hexagonal BN(0001)/cubic SiGe(110) interface by r2SCAN+rVV10 → work of separation W_sep 0.26 J/m², shortest interfacial contact distance 3.40 Å, interface dipole potential -0.34 eV
Fm-3m Al(110) on P21/c SrBiO3(010) by r2SCAN+rVV10 → shortest interfacial contact distance 1.74 Å, interface dipole potential 0.16 eV
NiSb/Ge(100) interface by r2SCAN with HSE06 band edges (remark: this method failed its lab check) → φBn 0.64 eV, φBp 0.01 eV
orthorhombic Co₂Si(100) on cubic C(100) by r2SCAN+rVV10 with HSE06 band edges (remark: this method failed a lab check: a barrier's change between two metals on one substrate) → φBn 4.40 eV, φBp 0.90 eV
Sb in place of Si at the interface of SiO2 on Si(001), rough model, 1.69×10¹⁴ per cm² by HSE (remark: an idealized interface; this method failed its lab check) → segregation energy relative to bulk silicon -0.05 eV
hexagonal Pd₂Si(11-21)/hexagonal AlN(11-20) interface by r2SCAN+rVV10 (remark: this method failed a lab check: work of separation) → work of separation W_sep 2.04 J/m²
R-3m Sb(0001) on F-43m GaN(110) by r2SCAN+rVV10 (remark: this method failed a lab check: work of separation) → work of separation W_sep 0.64 J/m²
F-43m AlP(110) on Ia-3 Y2O3(110) by r2SCAN+rVV10 → work of separation W_sep 2.09 J/m², shortest interfacial contact distance 1.79 Å, interface dipole potential 3.26 eV
tetragonal Pt₃Ge(112)/cubic SiGe(110) interface by r2SCAN+rVV10 (remark: this method failed a lab check: work of separation) → work of separation W_sep 3.14 J/m²
Al₀.₃₁₂₅In₀.₆₈₇₅As/Al₀.₆₈₇₅Ga₀.₃₁₂₅As₀.₃₁₂₅Sb₀.₆₈₇₅ grown on InP(001) by HSE06+SOC → conduction band offset (Al0.6875Ga0.3125As0.3125Sb0.6875 relative to Al0.3125In0.6875As) 0.716 eV, valence band offset (Al0.3125In0.6875As relative to Al0.6875Ga0.3125As0.3125Sb0.6875) -0.424 eV, calculated band gap Eg of Al0.3125In0.6875As 1.003 eV, calculated band gap Eg of Al₀.₆₈₇₅Ga₀.₃₁₂₅As₀.₃₁₂₅Sb₀.₆₈₇₅ 1.295 eV
P63/mmc Ti2AlC(0001) on P63/mmc NiAs(10-11) by r2SCAN+rVV10 → work of separation W_sep 4.49 J/m², shortest interfacial contact distance 2.46 Å, Φ(Ti₂AlC) − Φ(NiAs) -0.24 eV
hexagonal NbN(10-10) on tetragonal LaOBr(001) by r2SCAN+rVV10 with HSE06 band edges (remark: this method failed a lab check: a barrier's change between two metals on one substrate) → φBn 2.37 eV, φBp 2.66 eV
orthorhombic SrGd₂O₄(001) grown on tetragonal Ba₂HfS₄(001) by r2SCAN+rVV10 with HSE06 band edges (remark: 4f levels left out) → valence band offset (SrGd₂O₄ relative to Ba₂HfS₄) -1.02 eV, conduction band offset (SrGd₂O₄ relative to Ba₂HfS₄) 2.44 eV
trigonal Te(10-10)/cubic GaN(100) interface by r2SCAN+rVV10 → work of separation W_sep 2.02 J/m², shortest interfacial contact distance 1.95 Å, interface dipole potential -2.72 eV
GaAs/In₀.₀₆₂₅Ga₀.₉₃₇₅P₀.₈₁₂₅Sb₀.₁₈₇₅ grown on GaAs(001) by HSE06+SOC → conduction band offset (In₀.₀₆₂₅Ga₀.₉₃₇₅P₀.₈₁₂₅Sb₀.₁₈₇₅ relative to GaAs) 0.245 eV, valence band offset (GaAs relative to In₀.₀₆₂₅Ga₀.₉₃₇₅P₀.₈₁₂₅Sb₀.₁₈₇₅) 0.020 eV, calculated band gap Eg of GaAs 1.304 eV, calculated band gap Eg of In₀.₀₆₂₅Ga₀.₉₃₇₅P₀.₈₁₂₅Sb₀.₁₈₇₅ 1.570 eV
cubic LiZn(100)/cubic ZrRh₃(100) interface by r2SCAN+rVV10 → work of separation W_sep 3.32 J/m², shortest interfacial contact distance 2.48 Å, Φ(LiZn) − Φ(ZrRh₃) -1.42 eV